Zr2Pd3 (Cmcm) by DFT (r2SCAN) -> mean Bader basin volume (Zr) 13.7 Å³, mean Bader basin volume (Pd) 20.5 Å³